Calculated properties

Q: What does DD-RSH-CAM give for Er on Mg's site in MgAl2O4 spinel [Fd-3m] (remark: a lower state may be missing; a further charge may be stable; this method missed its lab check)?
A: The lowest stable charge is -1 e.

Task: estimate the HSE result for W on Bi's site in BiSbTe3 [P2/m] (an ordered alloy) (remark: this method missed its lab check).
Answer: lowest stable charge 0.00 e